Computed values

α-quartz SiO2, complex formed by an arsenic dopant on a silicon site and a carbon dopant on an oxygen site, net spin moment: 0 μB for charge +1, 1 μB for charge 0 | HISS (remark: it has rearranged away from the named sites; the same atoms are lower as another defect; such values missed their lab check) | reorganization energy in charge state +1, from the optimized geometry of charge state 0: 1.49 eV | mean number of phonons emitted (Huang–Rhys factor) on relaxing in charge state +1 from the charge 0 geometry: 34 | 1D effective phonon energy ħΩ, charge +1, +1/0 CCD: 37 meV | reorganization energy in charge state 0, from the optimized geometry of charge state +1: 1.53 eV | mean number of phonons emitted (Huang–Rhys factor) on relaxing in charge state 0 from the charge +1 geometry: 32 | 1D effective phonon energy ħΩ, charge 0, +1/0 CCD: 40 meV